Calculated properties

With rev-vdW-DF2//r2SCAN+rVV10, we obtain for the etch step (*Ge)(*Si)(*SiH)SiH + F2(g) → (*Ge)(*Si)SiHF + *SiHF (F2 breaking the Si-Si dimer bond; Ge in place of one of the site's Si neighbours) on mono-H-terminated Si(100)-(2×1) (one H bonded to each dimer atom) (1.18 nm² surface cell) (remark: not checked against measurements) a reaction energy ΔE_r from the isolated reactants to the product of -7.51 eV and an E_rxn at the lowest-energy site found, separated reactants → product of -7.58 eV.
Calculations on dissociative electron attachment to gas-phase AsFBr2 yielding F⁻ and AsBr2 with ωB97M-V//ωB97X-D3(BJ) (remark: not checked against measurements) yield a thermochemical threshold at 0 K of 1.08 eV.
Calculations on substitutional tungsten on the silicon site in 4H-CSi (Si(k) site, total magnetization 0 μ_B (q = +2) and 1 μ_B (q = +1)) with HSE06 (remark: such energies were too low in their lab check) yield an E_em^vert (e⁻ capture, initial q = +2) of 1.78 eV, a vertical optical ionization energy, electron to the conduction band, initial charge state +1 of 2.44 eV, a vertical emission energy for radiative capture of a hole by the defect in charge state +1 of 0.70 eV and a vertical optical transition energy for hole ionization at q = +2 of 1.36 eV.
Calculations on the etch step (*N)2(*NH)Si(NH2) + HF(g) + NH3(g) → (*N)(*NH)SiF(NH2) + *NH + NH3(g) (HF breaking the Si-N back bond (to *N), with NH3 as the proton's relay) on β-Si3N4(0001) with 6.0 × 10^14 cm⁻² NH2 and 6.0 × 10^14 cm⁻² NH (1.50 nm² surface cell) with transition-state theory on rev-vdW-DF2//r2SCAN+rVV10 (remark: r2SCAN+rVV10 missed its lab check on barriers) yield a lg(k/s⁻¹) at 25 °C, reactant already adsorbed of -16.7, a lg(k/s⁻¹) at 250 °C, reactant already adsorbed of -4.3 and a lg(k/s⁻¹) at 600 °C, reactant already adsorbed of 2.3.
With DD-r2SCAN, we obtain for substitutional ruthenium on the aluminum site in w-AlN (spin magnetic moments of 0 and 1 μB in charge states +1 and 0, respectively) a configuration-coordinate difference ΔQ between the q = +1 and q = 0 equilibrium geometries of 1.17 amu^½ Å and a largest single-atom relaxation between charge states +1 and 0 of 0.16 Å.
Calculations on a stepped Cu(100) surface with a single Pt adatom at a close-packed step with r2SCAN+rVV10 yield an adsorption energy difference between the foot of the step and the terrace (step minus terrace, negative if the step is favored) of -0.561 eV.
With RPBE ΔSCF on r2SCAN+rVV10 geometries, we obtain for a C atom (in C2H6N; bonded to 3 H and N; one of 4 alike) of reacted Sn(NMe2)4 (split into C4H12N2Sn (on Mo) and 2 × C2H6N (on Mo)) on clean (110) surface of molybdenum (at a coverage of 0.89/nm²) (remark: its lab check passed, but had no case like this; other products may be lower) a C 1s BE (vs. E_F, one-point calibration to experiment) of 285.39 eV.
With ωB97M-V/SMD//B3LYP-D4, we obtain for Ge–Si bond cleavage in Ge(SiH3)F2-SiH3 (a cluster model of SiGe) by OH⁻ in aqueous solution (1 M etchant, 3 more waters treated explicitly, associative channel) (remark: this method missed its lab check; no saddle was found, so a constrained structure stands in for it) an E_el(TS1, Ge-O formation) − E_el(separated reactants) of -34.8 kJ/mol.
Calculations on a hydrogen–fluorine defect pair (H_i–F_O) in m-HfO2 (3-fold Hf-coordinated O site, mean distance 2.08 Å, total magnetic moment 0 μB for q = 0 and 1 μB for q = -1) with DD-r2SCAN + one-dimensional multiphonon theory with HSE06 coupling (remark: one charge is never the lowest (negative U); from an extrapolated curve; such values missed their lab check badly, and real capture can be far faster) yield a direct multiphonon electron capture cross-section at 300 K, charge state 0 of 9.9e-15 cm².
With r2SCAN, we obtain for C on Si's site next to interstitial Li in alpha-quartz SiO2 (space group P3221) (charge -1, C1 symmetry, local vibrational mode: the 3rd highest of 3, in a phonon gap) a modal KE fraction (O neighbour, 1.35 Å from defect C) of 0.38, a fraction of the mode's kinetic energy localized on the defect's C atom of 0.25, a modal KE fraction (O neighbour, 1.33 Å from defect C) of 0.13, a mode kinetic energy fraction on the larger contributor of 2 nearby Si atoms of 0.09, a normalised kinetic energy distribution (KED) weight of the Si atom contributing less to the mode out of 2 nearby of 0.07 and a vibration angle of the defect's C atom with respect to the c-axis of 80 °.
With r2SCAN+rVV10, we obtain for single Cd atom on suspended graphene with a hexavacancy (one C6 ring missing) whose 6 rim atoms are each saturated with one H (relaxed adsorption geometry) (remark: this method missed its lab check) an out-of-plane distance from the centre plane of the sheet of 2.61 Å.
With RPBE//rev-vdW-DF2, we obtain for the reaction MoHCp2* → MoCp2* + H* on Mo/Si-terminated tetragonal MoSi2(110) an intrinsic activation energy of the surface step, from the adsorbed reactant of 0.58 eV.